DFT results

Compound; Space group; Case; Method; Result
Sr2CdO3; Imm2; Ga substituting for Cd, 1 in 5; HSE; "theoretical maximum gap around the Fermi energy 2.302 eV; theoretical HOMO-LUMO gap 0.000 eV"
Ca2Ag; P-62m, no. 189; -; GGA-PBEsol; formation energy per atom -0.22 eV per atom
GaAlSeS; P-3m1, no. 164; neutral Ga on the Al site, 32-atom host supercell; HSE06+D3(BJ); "theoretical maximum gap around the Fermi energy 1.951 eV; theoretical HOMO-LUMO gap 1.951 eV"
Fe4Pt; I4/m, no. 87; (110) slab, t_film = 13.8 Å; HSE; WF 3.46 eV
LaYAgAl; P4mm, no. 99; (110) slab, t_film = 5.0 Å; r2SCAN+SOC; E_surf 0.99 J/m²
TiMo3Ga2C2; P3m1, no. 156; Mo-site Nb (site 2 of 3), 1 of 12 replaced; HSE; mean density of states in a window of roughly ±0.4 eV centred on E_F 0.352 states/eV per atom
NaBGeO4; I-4; (100) surface, 9.6 Å film; LAK; valence band maximum below the vacuum level 6.60 eV
Li3CeBi2; P-3m1, no. 164; -; MACE-MPA-0 (machine-learned potential); formation energy per atom -0.65 eV per atom